crystal, space group, system, theory, remark, surface energy σ [J/m^2]
Ta3W2Ru, P4/mmm, "(110) face, 4.5 Å thick", HSEsol, doubtful: it includes the strain energy of another functional's geometry, 3.4